Simulation summary

- titanium (Ti) [P6_3/mmc, #194], vacancy-mediated migration of Hf, replacing titanium, with a titanium-site vacancy as its partner: r2SCAN (remark: a structure wasn't relaxed in its final electronic state) Hf magnetic moment at the saddle point 0.01 μ_B, relaxation volume ΔV_rel at the transition state -2.2 Å^3, minimum Hf-Ti distance at the transition state 2.83 angstrom
- bare (001)-oriented monoclinic ZrO2 surface, ordered monolayer of the carboxylic acid C19H38O2 (R-COOH → RCOO* + H*, R = octadecyl, H* on a surface anion), 3.73 × 10¹⁴ molecules/cm², 1 per cell: BEEF-vdW on rev-vdW-DF2 geometries (remark: not checked against measurements; the surface may rebuild to a lower form; includes a rearrangement of the surface) per-molecule reaction energy ΔE_r (from the uncoated surface and gaseous reactant, ΔE_r < 0 favorable) -2.75 eV
- wurtzite-structure GaN containing 16.7 at.% zinc and 16.7 at.% titanium relative to total cations, (0001) epitaxial film, biaxial strain of -2%, alloy modelled by one Ga32Zn8Ti8N48 SQS, spatially uniform P reversal passing through hexagonal BN-like layers: r2SCAN+rVV10 (remark: this method missed its lab check; real films switch at far lower fields) intrinsic coercive field from max. dE/dP along the path, forward switching 41.2 MV/cm, intrinsic E_c from the steepest slope of the path (backward) 40.5 MV/cm
- dissociation of adsorbed HCl into Cl* and H* on Rh(211) at a Cl precoverage of 5.6 nm⁻², surface cell area 1.07 nm²: harmonic transition-state theory on RPBE//rev-vdW-DF2 (remark: the reactant is unbound in this method, so this means little) base-10 logarithm of the forward reaction rate constant in s⁻¹ at 200 °C 11.8, base-10 logarithm of the forward reaction rate constant in s⁻¹ at 300 °C 12.0, base-10 logarithm of the forward reaction rate constant in s⁻¹ at 400 °C 12.1
- Al3Ni2 [P-3m1, #164], point defect Ir_Ni, chemical potentials bounded by the elemental phases or spontaneous vacancy formation, competing compounds not considered: PBEsol on r2SCAN geometries (remark: not checked against measurements) solution energy of Ir under Ni-rich conditions, relative to bulk Ir -0.29 eV, solution energy of Ir under Al-rich conditions, relative to bulk Ir -1.84 eV
- bulk AlAs (F-43m) in which 1.56% of the aluminum sites are occupied by beryllium (impurity density 3.4×10²⁰ cm⁻³), neutral dopants on a regular lattice, r2SCAN cell of the dopant-free crystal, SOC off: r2SCAN (remark: not checked against measurements) E_F depth below E_V (undoped host in the RBA, same hole density p) 0.090 eV, Fermi-level density of states N(E_F) for the same number of holes in rigid host bands 5.6e+21 per eV per cm³
- gas-phase dissociative ionization e⁻ + Pt(vtms)(CO)2 → Pt(CO)2 + SiMe3(vinyl)⁺ + 2 e⁻, vtms: vinyltrimethylsilane: PBE0-D3(BJ)//ωB97X-D3(BJ) (remark: not checked against measurements) thermochemical threshold at 0 K 10.30 eV
- a-InZnO (In:Zn = 1:2), Zn atom (bonded to 4 O at 1.92 to 2.00 Å) (the lower in coupling of 2 such), defect-free quenched configuration #3: HSE06 on r2SCAN geometries (remark: such values missed their lab check; a learned potential made the glass) electric quadrupole interaction constant C_Q(⁶⁷Zn) -20.8 MHz
- the reaction Ni(CH2CHCH2)* + H* → Ni* + CH3CHCH2* on Ni/Si-terminated NiSi(010) (axes b < a < c): rev-vdW-DF2 r(Ni···C) of the scissile bond in the transition structure 2.08 angstrom, d(C–H) at the transition state for the incipient bond 1.45 angstrom, magnitude of the TS imaginary frequency with the slab atoms held fixed 824 1/cm, net charge on the adsorbate at the saddle point (Bader partitioning) -0.74 e, zero-point vibrational energy correction to the forward reaction barrier -0.04 eV
- one Sn atom on free-standing pristine monolayer 1T-PtSe2: rev-vdW-DF2 on r2SCAN+rVV10 geometries (remark: the same calculation in r2SCAN+rVV10 missed its lab check; may not be converged; at its deepest site the atom has taken the place of one Pt, which it pushed off) depth of the deepest binding site below the free-atom energy (positive if bound) 2.15 eV
- the reaction SiHI2* → SiI2* + H* on Si-terminated HfSi(210) (axes b < c < a): optB88-vdW//rev-vdW-DF2 (remark: the same calculation in rev-vdW-DF2 missed its lab check; an adsorbate has partly split) forward activation barrier from the adsorbed reactant 0.54 eV
- process H2O2 + Si(OH)3(OIn(OH)2(H2O)) → In(OH)2(OOH)(H2O) + Si(OH)4 in the aqueous phase, undissociated species, c = 1 mol/L, pure H2O as implicit solvent only: DLPNO-CCSD(T)/CBS//B3LYP-D4 plus ωB97M-V/SMD solvation (remark: checked against only a few measurements) Δ_rG(25 °C) 27.3 kJ mol⁻¹